Computed values

When ordered Si₀.₂₅Ge₀.₇₅O₂ (space group P4̄, #81) (+2.4% (001) biaxial strain) is calculated with DFT-HSE06, the lowest zone-center optical phonon frequency (negative if imaginary) is 33.84 cm^-1.